First-principles data

## Sr2CuO2ClI [I4mm], (100) surface, 5.9 Å film
GGA-PBEsol results
surface energy: 0.88 J/m2

## Ge1 Mg2 O8 Sn2 [C2/m, No. 12], (100) face, 10.0 Å thick
r²SCAN+rVV10 results
surface energy: 1.00 J/m2

## Ga1 O1 Sc3 [Cmcm, No. 63], (110) face, 9.5 Å thick
r²SCAN+D3(BJ)-ATM results
surface energy: 1.64 J/m2

## Mg2 Pd1 [I4/mcm, No. 140], (101) face, 10.5 Å thick
DFT-LDA results
remark: doubtful: it includes the strain energy of another functional's geometry
surface energy: 1.20 J/m2

## WRh3 [I4/mmm], (100) surface, 5.7 Å film
r²SCAN results
surface energy: 3.03 J/m2

## ZrNiSi [Imm2], (100) surface, 9.8 Å film
PET-OMat-S (machine-learned potential) results
surface energy: 2.19 J/m2

## VNi2Zn [P4/mmm], (110) surface, 9.0 Å film
r²SCAN results
surface energy: 2.39 J/m2

## Co2 Si3 V1 [R3m, No. 160], (11$\bar{2}$0) face, 3.7 Å thick
GGA-PBEsol results
surface energy: 2.32 J/m2

## Ga2 P1 Sb1 [P3m1, No. 156], (11$\bar{2}$0) face, 4.1 Å thick
PET-OMat-S (machine-learned potential) results
surface energy: 0.34 J/m2

## Pd3Ag [Pm-3m], (111) surface, 6.8 Å film
SevenNet-0 (machine-learned potential) results
surface energy: 1.24 J/m2

## Al1 Sb1 Ti4 [C2/m, No. 12], (110) face, 13.6 Å thick
MACE-MPA-0 (machine-learned potential) results
surface energy: 1.68 J/m2

## Ni1 Pt3 [Pmmm, No. 47], (110) face, 8.8 Å thick
GGA-PBEsol results
surface energy: 1.86 J/m2

## Ru3 Si2 Zn1 [P4/mmm, No. 123], (110) face, 8.2 Å thick
vdW-DF-C09 results
remark: doubtful: it includes the strain energy of another functional's geometry
surface energy: 2.55 J/m2

## Ba2 Ge1 Ni1 [R3m, No. 160], (11$\bar{2}$0) face, 4.3 Å thick
PET-OMat-S (machine-learned potential) results
surface energy: 0.43 J/m2

## V5Al3 [I-4m2], (100) surface, 3.7 Å film
HSEsol results
remark: doubtful: it includes the strain energy of another functional's geometry
surface energy: 2.53 J/m2

## Cr2 Mg2 O7 [C2/m, No. 12], (110) face, 4.9 Å thick
GGA-PBEsol results
surface energy: 0.75 J/m2